DFT results

thermal ALD of molybdenum films on Mo(110) from MoO2I2, with H2 as the second reactant (doses: 10 Pa for 2 s then 100 Pa for 10 s, with 5 s purges) was studied in a mean-field microkinetic model on optB88-vdW//rev-vdW-DF2 (worse than guessing on published processes) (remark: this model missed its lab check; saturation is unsure, as dense layers rebuild the surface; no growth of Mo; that may be false, as this functional puts deposition too far uphill; not yet steady), where its net Mo atom uptake per ALD cycle at 200 °C equals 0.013 atoms/nm².